PBE+D3(BJ) predicts that nitrogen replacing oxygen (site 1 of 6) in rhombohedral Al$_{2}$Mg$_{3}$O$_{6}$ [R3m, No. 160] (16.7% N) has a total spin moment m$_{s}$ of the cell of 1 Bohr magnetons and a maximum spin magnetic moment on a single atom of 1.010 Bohr magnetons.
PBEsol predicts that a neutral zirconium antisite on the antimony site (3-fold site) in rhombohedral Pd$_{2}$ZrSrSb$_{2}$ [R3m, No. 160] (24-atom cell) (remark: doubtful: the moment doesn't fit the electron count, so bands are partly filled on this k-mesh) has a total spin moment m$_{s}$ of the cell of 0.788 Bohr magnetons and a maximum spin magnetic moment on a single atom of 0.146 Bohr magnetons.
PBEsol predicts that niobium replacing silicon in rutile-type SiO$_{2}$ (1 in 8) has a total spin moment m$_{s}$ of the cell of 1 Bohr magnetons and a maximum spin magnetic moment on a single atom of 0.730 Bohr magnetons.
PBEsol gives phosphorus replacing sulfur (site 2 of 2) in monoclinic In$_{2}$Li$_{2}$SeS$_{3}$ [C2, No. 5] (16.7% P) a total spin moment m$_{s}$ of the cell of 1 Bohr magnetons and a maximum spin magnetic moment on a single atom of 0.396 Bohr magnetons.
RPBE predicts that a neutral indium vacancy defect (next to 1 As and 3 P) in rhombohedral Ga$_{2}$In$_{2}$AsP$_{3}$ [R3m, No. 160] (32-atom cell) (remark: doubtful: the moment doesn't fit the electron count, so bands are partly filled on this k-mesh) has a total spin moment m$_{s}$ of the cell of 0.684 Bohr magnetons and a maximum spin magnetic moment on a single atom of 0.082 Bohr magnetons.
PBEsol gives a neutral indium vacancy defect (site 2 of 2) in rhombohedral AlIn$_{2}$ScO$_{6}$ [R3, No. 146] (40-atom cell) a total spin moment m$_{s}$ of the cell of 2.999 Bohr magnetons and a maximum spin magnetic moment on a single atom of 0.360 Bohr magnetons.
LDA predicts that zinc replacing aluminum in monoclinic AlSc$_{2}$N$_{3}$ [P2$_{1}$/m, No. 11] (1 in 4) (remark: doubtful) has a total spin moment m$_{s}$ of the cell of 0.110 Bohr magnetons and a maximum spin magnetic moment on a single atom of 0.019 Bohr magnetons.
r2SCAN gives gallium replacing zinc (site 4 of 6) in trigonal Zn$_{6}$S$_{2}$SeTe$_{3}$ [P3m1, No. 156] (5.56% Ga) (remark: doubtful: the moment doesn't fit the electron count, so bands are partly filled on this k-mesh) a total spin moment m$_{s}$ of the cell of 0.876 Bohr magnetons and a maximum spin magnetic moment on a single atom of 0.250 Bohr magnetons.